Simulation summary

Q: What does rev-vdW-DF2 give for the surface step AlH3(N(CH3)3)* → AlH2(N(CH3)3)* + H* on the Al/Ru-terminated RuAl(110) surface (remark: it probably has a faster way to split)?
A: The r(Al···H) of the scissile bond in the transition structure is 2.48 Å, the imaginary frequency of the transition state (magnitude, rigid slab) is 420 cm⁻¹, the net Bader charge of the adsorbate at the transition state is 0.61 e and the ZPVE correction to the forward barrier height is -0.05 eV.

Q: What does rev-vdW-DF2 give for the reaction AlH(hfac)* → Al(hfac)* + H* on Cu(111) (hfac: hexafluoroacetylacetonate)?
A: The r(Al···H) of the scissile bond in the transition structure is 2.04 Å, the imaginary frequency of the transition state (magnitude, rigid slab) is 370 cm⁻¹, the net Bader charge of the adsorbate at the transition state is 0.45 e and the ZPVE correction to the forward barrier height is -0.07 eV.

Task: estimate the rev-vdW-DF2 result for cleavage of AlH(CH3)* into Al(CH3)* + H* on a D0₂₃ ZrAl3(110) slab terminated by Al.
Answer: r(Al···H) of the scissile bond in the transition structure 3.25 Å, imaginary frequency of the transition state (magnitude, rigid slab) 281 cm⁻¹, net Bader charge of the adsorbate at the transition state -0.78 e and ZPVE correction to the forward barrier height -0.06 eV